Simulation summary

free pair of neutral strontium and lutetium atoms, lowest electronic state found, relative to the separate atoms by scalar-relativistic LDA (remark: not checked against measurements) → interaction energy at a separation of 1.4 Å 41.49 eV, interaction energy at a separation of 1.5 Å 28.29 eV, interaction energy at a separation of 1.6 Å 19.33 eV, interaction energy at a separation of 1.8 Å 9.227 eV, interaction energy at a separation of 2 Å 4.587 eV, interaction energy at a separation of 2.2 Å 2.206 eV
hydrogenated amorphous silicon nitride (a-SiN:H, 20 at.% H, Si44N62H26 supercell), reaction Si-H + NH3 → Si-NH2 + H2 of one molecule with one Si-H bond, at one 1.49 Å bond picked for a low product, with the attacked Si bonded to 1 H and 3 N, and the leaving H to 1 Si by r²SCAN+rVV10 (remark: barely checked against measurements; the glass is a bond-switching model; probably about 0.2 eV too low, to judge by coupled cluster on molecules) → ΔE‡ (relative to the separated gas molecule and glass) 1.97 eV, E_a (from the molecule's lowest state next to the bond) 2.66 eV
gas-phase proton-transfer reaction NbBr5 + HI → NbBr4I + HBr by ωB97M-V//ωB97X-D3(BJ) (remark: this method missed its lab check on activation energies) → enthalpy of the singlet transition state relative to the separated reactants at 298 K 26.8 kJ/mol
amorphous mixed oxide of indium, gallium and zinc in the atomic proportions 2:1:1, O atom (bonded to 2 In and 1 Zn; 3.33 Å from the defect) at interstitial H (charge +1; as a hydroxyl; nearest metals In at 2.4 Å, In at 2.5 Å, Ga at 2.6 Å, In at 2.8 Å and In at 3.0 Å) by LAK on r²SCAN geometries (remark: such values missed their lab check; a learned potential made the glass) → nuclear quadrupole coupling constant C_Q of ¹⁷O 4.19 MHz
hydroxylated α-quartz SiO2(0001) with 9.7 geminal silanols per nm², after adsorption of 1.4 HF per nm², removal of one surface atom as H2O(g), 1.44 nm² cell by rev-vdW-DF2//r²SCAN+rVV10 (remark: not checked against measurements; an upper bound) → ΔE_removal at the most favorable site found, with any ligands drawn from the surface 0.65 eV
bare monoclinic ZrO2(-111), N atom (bonded to 2 C and Hf, and to Zr of the surface; one of 2 alike) of intact adsorbed Hf(NEtMe)4, coverage 0.75 per nm² by HSE06 ΔSCF on r²SCAN+rVV10 geometries (remark: its lab check passed, but had no case like this) → N 1s core-level binding energy (CLBE, from the surface's pre-adsorption vacuum level, aligned to one measured peak) 402.59 eV
RuSi (Pm-3m), Ru on Si's site paired with one Si vacancy by GGA-PBEsol (remark: the same calculation in r2SCAN missed its lab check on diffusion in compounds) → migration energy ΔE_m 1.91 eV, activation energy for diffusion (formation + migration), stoichiometric crystal at 300 °C 6.90 eV
Mg_In with added H near the a-HfO2/a-In2O3 interface, 3.0 Å into the amorphous In2O3 from interface 1 by HISS (remark: one site in one model; shallow levels aren't counted; its depth differs with its charge) → equilibrium trap charge state with E_F at E_v of a-In2O3 2 e, q(E_F = E_CBM), a-In2O3 0.00 e
entrance-channel complex for CH3CH2SH(g) + Si(O)(OSiH3)2(g) → Si(OH)(OSiH3)2(SCH2CH3)(g), singlet; second reactant: a molecular model of a silanone, which is an Si=O; surface modeled: silica by ωB97M-V//ωB97X-D3(BJ) (remark: not checked against measurements) → enthalpy minus the summed enthalpies of the isolated reactants, all at 298 K -83.9 kJ/mol
an isolated pair of neutral Na and Ar atoms, lowest electronic state found, relative to the separate atoms by scalar-relativistic Hartree-Fock (remark: not checked against measurements) → interaction energy at a separation of 0.125 Å 10084.2 eV, interaction energy at a separation of 0.15 Å 7410.3 eV, interaction energy at a separation of 0.2 Å 4327.7 eV, interaction energy at a separation of 0.25 Å 2720.3 eV, interaction energy at a separation of 0.3 Å 1825.2 eV, interaction energy at a separation of 0.35 Å 1297.2 eV
hydroxylated (-111) surface of monoclinic HfO2 with 2.3 terminal and 2.3 bridging OH groups per nm², Cl atom (bonded to Si; one of 3 alike) of intact adsorbed Si2Cl6, coverage 0.76 per nm² by r²SCAN ΔSCF on r²SCAN+rVV10 geometries (remark: not checked against measurements; partly dissociated, with a bond stretched by over 18%; at best metastable, as a reacted form is lower) → ΔE_B(Cl 2p3/2) relative to Si-bonded Cl in Si2Cl6 gas -1.94 eV, Cl 2p3/2 BE shift, initial-state part (reference: Cl bonded to Si in gas-phase Si2Cl6) -1.07 eV, Cl 2p3/2 final-state shift (screening part only) vs. Si-bonded Cl in Si2Cl6(g) -0.87 eV
diamond cubic Si, Re in an interstitial position, charge -1, spin 1, about Td symmetry, nucleus: Re with 10 Si at 2.46 to 2.71 Å, part of the defect and with the most spin by DD-PBE0 on HSE06 geometries (remark: sensitive to the k-mesh) → Voronoi atomic spin population ρ 0.445 electrons
tungsten at the Σ5 (210)[001] symmetric tilt grain boundary in fcc rhodium, substituting for Rh 3.7 Å from the boundary plane, one solute atom per 0.81 nm² by r²SCAN (remark: this method missed its lab check) → ΔE_seg (bulk Rh substitutional reference, negative = exothermic segregation) 0.11 eV
gaseous SiMeI3, name: triiodo(methyl)silane by ωB97M-V//ωB97X-D3(BJ) → I 5p component of the MO emptied upon vertical ionization 100 %, r_rms (ionized orbital, vertical ionization) 2.7 angstrom
ScAl3 (Pm-3m, cubic), free-standing (111) nanofilm (thickness 1.89 nm), 8 atomic layers, with 3.5 N atoms/nm² adsorbed in an ordered layer on the top face by PBEsol on rescaled r²SCAN geometries → density of states at the Fermi energy per conductor atom 0.341 states/(eV atom)
Cu(CH3N(CH3)CH2C(CH3)O)(dmap) adsorbed on Al-terminated θ-CuAl2(001), dmap: 1-dimethylamino-2-propoxide by optB88-vdW//rev-vdW-DF2 (remark: the same calculation in rev-vdW-DF2 missed its lab check; a bond is so stretched that an adsorbate may be little more than its pieces; some starts fell apart, so it may be short-lived) → E_form (ref. Cu(s), CH4(g), H2O(g), NH3(g), H2(g)) 5.58 eV